When C dangling-bond defect with three C back-bonds near the SiO2/diamond(111) interface (0.9 Å into the diamond from interface 2) is calculated with hybrid DFT (HSE06) (remark: one site in one model; this method failed its lab check on Si and SiC), the vertical level above valence band of diamond (charge 0 to -1) is 3.52 eV, the Franck-Condon relaxation energy in charge state -1 after the vertical transition from 0 is 0.32 eV, the vertical level above valence band of diamond (charge -1 to 0) is 2.84 eV, the Franck-Condon relaxation energy in charge state 0 after the vertical transition from -1 is 0.36 eV and the mass-weighted atomic displacement on charge capture or emission, ΔQ (0/-1) is 0.7 amu^½ Å.